Computed values

## Sn₂GeSe₆, 2D sheet, in-plane strain: +6%, biaxial
PBE results
CBM effective mass: 0.34 m₀

## WMoSe₃Te [P3m1], -1.2% (0001) biaxial strain
PBE+D3(BJ) results
CBM effective mass: 0.51 m₀